Computed values

Task: estimate the PBEsol ΔSCF on r²SCAN+rVV10 geometries result for a surface Cu atom (bonded to 8 Cu, and to Cl of the adsorbate; 0.1 Å above the adsorbate-free surface's top heavy atom; one of 3 alike) beside reacted HCl (split into Cl (on Cu) and H (on Cu)) on bare Cu(100) (coverage 0.99 per nm²) (remark: other products may be lower).
Answer: Cu 2p3/2 core-level binding energy (CLBE, Fermi-level reference, aligned to one measured peak) 932.49 eV and Cu 2p3/2 binding energy shift relative to the substrate peak -0.32 eV